Calculated properties

Pb2HgF6 (P-62m) | DD-RSH-CAM with spin-orbit coupling | calculated band gap 4.97 eV
CdNiTe (F4̄3m) | r²SCAN | calculated band gap 0.00 eV
Ba2Ni3F12 (R-3) | r²SCAN+U | calculated band gap 0.58 eV
Cs₂GeSe₃ (C2/m) | r²SCAN | calculated band gap 2.05 eV